compound & symmetry & system & theory & remark & result \\
\hline
scission of a ring bond in cyclo[C(CH$_2$CH$_3$)(O)CHCHCHCH]*, yielding CH$_3$CH$_2$C(O)CHCHCHCH*, on Ni(111) & - & - & RPBE//rev-vdW-DF2 & - & activation energy from the adsorbed reactant 0.73 eV \\
gas-phase reaction GaCl(NH2)2 → Ga(NH2)2 + Cl & - & - & CCSD(T)//PBE0-D3(BJ) & not checked against measurements & bond strength as the dissociation enthalpy at T = 298 K 442.9 kJ mol⁻¹ \\
gas-phase dissociative electron attachment e⁻ + MoOCl(NEtMe) → MoO(NEtMe)⁻ + Cl & - & - & ωB97M-V//ωB97X-D3(BJ) & not checked against measurements; a ground state's spin is unsure & thermodynamic threshold (T = 0 K) 3.63 eV \\
(2×1) Si(100) with Cl on every dimer atom, one each & - & etch step (*Ge)SiCl3 + Cl(g) → *Ge• + SiCl4(g) (Cl• breaking the last Si-Ge back bond, from the Si side; once the site has reacted with 2 Cl2; Ge in place of three of the site's Si neighbours), cell area 1.18 nm² & r²SCAN+rVV10 & includes the strain of a crowded layer & zero-point correction to the activation barrier from the adsorbed state -0.01 eV \\
Rh(211) with adsorbed CF$_2$C(O)CC(CF$_3$)O & - & - & optB88-vdW//rev-vdW-DF2 & the same calculation in rev-vdW-DF2 missed its lab check & formation energy w.r.t. H$_2$O(g) + CH$_4$(g) + HF(g) + H$_2$(g) 8.18 eV \\
Mo deposition reaction MoF5(g) + 5/3 (CH3)2NNH2(g) → Mo(s) + 5/3 CH3NCH2(g) + 5/6 N2(g) + 5 HF(g) & - & - & rev-vdW-DF2 & this method missed its lab check, putting depositions too far uphill & ΔE$_{rxn}$ (electronic) 1.55 eV; free energy of reaction, ΔG$_r$, at 200 °C and a partial pressure of 1 bar for each gas -1.97 eV; free energy of reaction, ΔG$_r$, at 300 °C and a partial pressure of 1 bar for each gas -2.63 eV; free energy of reaction, ΔG$_r$, at 400 °C and a partial pressure of 1 bar for each gas -3.30 eV \\
amorphous indium gallium zinc oxide with an atomic ratio of In:Ga:Zn = 5:1:6 & - & In atom (with a share of the trapped electrons; neighbours O at 2.15, 2.19, 2.30 and 2.46 Å; nearest metal Zn at 2.64 Å; 4.89 Å from the defect) at interstitial H (charge -1; as a hydroxyl; nearest metals Zn at 2.1 Å, In at 2.4 Å, Zn at 2.5 Å, Zn at 2.6 Å and Zn at 2.9 Å) & LAK on r²SCAN geometries & such values missed their lab check, which had only other elements; a learned potential made the glass; the structure isn't a minimum in HSE06; it may ionize in a larger cell; metals trap two of the electrons, and in HSE06 such forms are almost never as stable as charge +1; includes a lasting rearrangement of the glass & quadrupole coupling constant C_Q of ¹¹⁵In -297 MHz; η$_Q$ 0.27 \\
an isolated pair of neutral O and Ba atoms & - & lowest electronic state found, relative to the separate atoms & scalar-relativistic LDA & not checked against measurements & interaction energy at a separation of 0.5 Å 861.1 eV; interaction energy at a separation of 0.6 Å 490.3 eV; interaction energy at a separation of 0.7 Å 297.9 eV; interaction energy at a separation of 0.8 Å 184.1 eV; interaction energy at a separation of 0.9 Å 109.8 eV; interaction energy at a separation of 1 Å 62.79 eV \\
Ag & Fm-3m & free-standing 0.98 nm diameter [111] nanowire, 31 atoms per repeat & RPBE on rescaled r²SCAN geometries & not checked against measurements & energy per atom relative to the bulk crystal at 0 K 0.325 eV atom⁻¹; effective surface energy γ$_{eff}$ at 0 K (excess energy per nominal area) 0.70 J/m² \\
β-Si$_3$N$_4$(0001) surface terminated with 6.0 NH$_2$ and 6.0 NH per nm² & - & band of the Si-N stretch of NH2 bonded to Si (mixed with the motion of the slab's own bonds; rock of NH2 bonded to Si; one mode per cell) at the reacting site after the step N-MoF5* + N2H4 → N-MoF4(NHNH2)* + HF (earlier: MoF6 binds at N-H and loses F as HF; one surface proton had also moved), simulation cell of 1.5 nm² & PBEsol & not checked against measurements; the product may have lower forms & I$_{IR}$ per cell (E ⊥ surface) 5.9 km/mol \\
the reaction Ru(chd)(CO)3(g) + 6 AlH3(N(CH3)3)(g) → RuAl6(s) + C6H6(g) + 6 N(CH3)3(g) + 3 CO(g) + 10 H2(g) & - & chd: 1,3-cyclohexadiene & rev-vdW-DF2 & this method missed its lab check, putting depositions too far uphill & ΔE$_{rxn}$ (electronic) 0.50 eV; free energy of reaction, ΔG$_r$, at 200 °C and a partial pressure of 1 bar for each gas -7.94 eV; free energy of reaction, ΔG$_r$, at 300 °C and a partial pressure of 1 bar for each gas -9.54 eV; free energy of reaction, ΔG$_r$, at 400 °C and a partial pressure of 1 bar for each gas -11.14 eV \\
interstitial oxygen at an asymmetric 70° grain boundary in hexagonal close-packed ruthenium, boundary planes (10 -6 -4 1)/(8 -6 -2 -9) & - & site ranked 71 of 137 by stability with a machine-learned interatomic potential (1 = most stable), 0.99 solute atoms/nm² & r2SCAN & - & minimum O-Ru distance 2.05 Å; net atomic charge of the O solute from Bader analysis -0.98 e; Voronoi cell volume of the O solute 10.9 Å^3 \\